Computed values

We ran r2SCAN meta-GGA on CaPdAsO6 (P312) and found that its average phonon frequency of the Ca atoms is 192 1/cm, its average phonon frequency of the Pd atoms is 267 1/cm, its average phonon frequency of the As atoms is 251 1/cm and its average phonon frequency of the O atoms is 457 1/cm.

When cementite-type tricobalt carbide is calculated with r2SCAN meta-GGA, the average phonon frequency of the Co atoms is 214 1/cm and the average phonon frequency of the C atoms is 461 1/cm.

When Ba2CuZnO2Se2 (P3m1) is calculated with r2SCAN meta-GGA, the average phonon frequency of the Ba atoms is 98 1/cm, the average phonon frequency of the Cu atoms is 124 1/cm, the average phonon frequency of the Zn atoms is 145 1/cm, the average phonon frequency of the O atoms is 344 1/cm and the average phonon frequency of the Se atoms is 124 1/cm.

When Ba3Nb2MoO9 (P-3m1) is calculated with r²SCAN+U, the average phonon frequency of the Ba atoms is 104 1/cm, the average phonon frequency of the Nb atoms is 246 1/cm, the average phonon frequency of the Mo atoms is 235 1/cm and the average phonon frequency of the O atoms is 386 1/cm.